First-principles data

formula  system  functional  remark  thermodynamic charge transition level ε(+1/-1) relative to the valence band maximum of monolayer WS2 [eV]
hydrogen interstitial (H_i) in the vicinity of the monolayer WS2/a-HfO2 interface  interface 1, 0.4 Å deep in monolayer WS2, binds 1 O when in charge state +1 and 1 Hf when in charge state -1  HISS  one site in one model; one charge is only metastable; its depth differs with its charge; the same calculation in HSE06 missed its lab check  2.43